Crystal	Space group	Case	Method	Calculated E_gap [eV]	measured
B5P2AsBi2	#5	-	r2SCAN+D3(BJ)	1.06	-
Sn3Si2C3	#42	-	r2SCAN+rVV10	0.00	-
Ga2Se3	#109	biaxially strained by +1.2% in the (001) plane	GW (G0W0@r2SCAN)	3.19	unstrained Ga2Se3 (phase not stated): band gap = 2.0 eV
Al3PtRhRu	#38	biaxially strained by -3% in the (001) plane	TM	0.00	-